CCCHCHCHCHCHCO/Cu(111) was studied in RPBE//rev-vdW-DF2 (remark: the same calculation in rev-vdW-DF2 missed its lab check), where its ΔEf (vs. CH₄(g), H₂O(g), H₂(g)) equals 14.91 eV.